Simulation summary

With DD-PBE0 on HSE06 geometries, we obtain for a Hg atom occupying a Si lattice site (Hg$_\text{Si}$) in 4H-silicon carbide (4H polytype, charge +1, spin 3/2, on the hexagonal site of Si, about C3v symmetry, nucleus: Si with 4 C at 1.86 to 1.89 Å, 1.86 Å from the atom with the most spin, mean of 6 alike) (remark: the isotropic part lacks core polarization) an isotropic hyperfine interaction with the ²⁹Si nucleus of 6.45 MHz and a ²⁹Si anisotropic hyperfine parameter b (with A∥ = a + 2b) of -0.38 MHz.